| formula | symmetry | method | compression modulus [GPa] |
|---|---|---|---|
| FeCo5Te6 | R-3 | PET-OMat-S (machine-learned potential) | 95 |